formula & system & functional & remark & result \\
\hline
Br-doped 2H-MoSe₂ (P63/mmc) with 1% of Se sites substituted (3.2×10²⁰ cm⁻³) & layered bulk, periodic dopants (q = 0), undoped r2SCAN+rVV10 cell, w/o SOC & r²SCAN on r²SCAN+rVV10 geometries & not checked against measurements & Fermi-surface spectral weight of the unfolded band 78 %; relative Br weight in the band's Fermi-surface states 1.1 %; replaced-atom character of the undoped band at the Fermi surface 0.2 % \\
wurtzite-structure CdSe (P6₃mc) with an Ga concentration of 1.1×10²¹ cm⁻³, i.e. 6.25% of the Cd replaced & ordered neutral dopants, r2SCAN+rVV10 lattice parameters of the pristine host, spin-orbit coupling neglected & LAK on r²SCAN geometries & not checked against measurements & Fermi-surface spectral weight of the unfolded band 54 %; relative Ga weight in the band's Fermi-surface states 25 %; replaced-atom character of the undoped band at the Fermi surface 2.9 % \\
S-doped InSb (F-43m, 9.0×10²⁰ cm⁻³, 6.25% of Sb sites substituted) & ordered neutral dopants, r2SCAN+rVV10 lattice parameters of the pristine host, spin-orbit coupling neglected & r²SCAN & not checked against measurements & Fermi-surface spectral weight of the unfolded band 68 %; relative S weight in the band's Fermi-surface states 5.1 %; replaced-atom character of the undoped band at the Fermi surface 2.9 % \\
R3m InGaZnO₄ with Ti substituted for 4% of the In atoms (4.9×10²⁰ cm⁻³) & crystal with separate Ga and Zn layers, neutral dopants in a periodic supercell, undoped r2SCAN lattice parameters, without SOC & LAK on r²SCAN geometries & not checked against measurements & Fermi-surface spectral weight of the unfolded band 64 %; relative Ti weight in the band's Fermi-surface states 26 %; replaced-atom character of the undoped band at the Fermi surface 1.1 % \\
SrTiO₃ in the cubic Pm-3m structure with 3.7% of the Ti atoms replaced by W (6.2×10²⁰ cm⁻³) & neutral dopants arranged periodically, fixed undoped r2SCAN cell, without spin-orbit interaction & TASK on r²SCAN geometries & not checked against measurements & Fermi-surface spectral weight of the unfolded band 68 %; relative W weight in the band's Fermi-surface states 9.8 %; replaced-atom character of the undoped band at the Fermi surface 3.6 % \\
3C-SiC (F-43m) with Se on 3.12% of the Si sites (1.5×10²¹ cm⁻³) & periodic array of neutral dopants, at the undoped r2SCAN lattice, site symmetry -43m, no spin-orbit coupling & TASK on r²SCAN geometries & not checked against measurements; another form is close in energy, and other methods may prefer it & Fermi-surface spectral weight of the unfolded band 55 %; relative Se weight in the band's Fermi-surface states 18 %; replaced-atom character of the undoped band at the Fermi surface 2.2 % \\